Task: estimate the r2SCAN+rVV10//rev-vdW-DF2 result for the reaction CH3CH2OH* → CH2CH2OH* + H* on Mo(110) precovered with 10.7 F per nm² (1.12 nm² cell) (remark: the same calculation in rev-vdW-DF2 missed its lab check on clean surfaces' barriers; the layer has a lower arrangement that the search missed; the layer rearranges into a higher form than its reference, and a lower one may exist).
Answer: transition-state energy relative to the adsorbed reactant 0.88 eV, activation energy of the reverse reaction from the separately adsorbed products 1.00 eV and change in transition-state energy from the clean surface, with both energies relative to the gas 0.01 eV

Q: What does RPBE//rev-vdW-DF2 give for the surface reaction cyclo[C(CCH₂)CHCH(O)CHCH](ads) → cyclo[C(CCH)CHCH(O)CHCH](ads) + H(ads) on Ru(101̄1)?
A: The transition-state energy relative to the adsorbed reactant is 0.42 eV.